Formula	Symmetry	System	Theory	Remark	Result
Pd5Al2	No. 2	neutral vacancy on the palladium sublattice (VPd) (13-fold site), cell size N_atoms = 28	vdW-DF3-opt1	-	D(E) averaged from about 0.4 eV below to about 0.4 eV above EF 0.401 states/eV per atom
Pt2Pd4B	Fddd	-	TM	-	D(E) averaged from about 0.4 eV below to about 0.4 eV above EF 0.997 states/eV per atom
NbMo3S2Se6	No. 187	tellurium-on-selenium substitution (TeSe) (site 3 of 3), sublattice concentration 1/18	GFN1-xTB (tight binding)	doubtful: it relaxed to a cell whose proportions differ from the given one's by over 8%	D(E) averaged from about 0.4 eV below to about 0.4 eV above EF 0.315 states/eV per atom
MgFeCr4O8	No. 44	neutral iron-on-chromium antisite (FeCr) (site 2 of 2), cell size N_atoms = 28	HSE06	-	D(E) averaged from about 0.4 eV below to about 0.4 eV above EF 0.006 states/eV per atom; cell spin magnetic moment 6 μ_B; largest local spin magnetic moment μ_spin 4.133 μ_B
Mo4C3Si	No. 25	gallium-on-silicon substitution (GaSi), sublattice concentration 1/4	HSE06	-	D(E) averaged from about 0.4 eV below to about 0.4 eV above EF 0.285 states/eV per atom
Ta2W4Mo	No. 166	-	HSE06	-	D(E) averaged from about 0.4 eV below to about 0.4 eV above EF 0.325 states/eV per atom
WFeCo2	No. 123	molybdenum-on-tungsten substitution (MoW), sublattice concentration 1/8	SCAN	-	D(E) averaged from about 0.4 eV below to about 0.4 eV above EF 0.720 states/eV per atom
Ba2AuAg3Sn4	No. 115	-	HSE06	-	D(E) averaged from about 0.4 eV below to about 0.4 eV above EF 0.416 states/eV per atom
RuIr2Si2	No. 164	gold-on-iridium substitution (AuIr), sublattice concentration 1/12	LDA	-	D(E) averaged from about 0.4 eV below to about 0.4 eV above EF 0.468 states/eV per atom
TaNb2Rh3	P4/mmm	W substituting for Ta, 1 in 4	r2SCAN	-	D(E) averaged from about 0.4 eV below to about 0.4 eV above EF 0.754 states/eV per atom
Fe6CoGe	No. 166	neutral boron interstitial (B_{i}), cell size N_atoms = 32	PBEsol	-	D(E) averaged from about 0.4 eV below to about 0.4 eV above EF 0.853 states/eV per atom; spin polarization near the Fermi level -22.02 %; cell spin magnetic moment 56.95 μ_B; largest local spin magnetic moment μ_spin 2.467 μ_B
Sr8Sb5Te	I-4	Ba substituting for Sr (site 1 of 2), 1 in 16	HSE06	-	D(E) averaged from about 0.4 eV below to about 0.4 eV above EF 0.497 states/eV per atom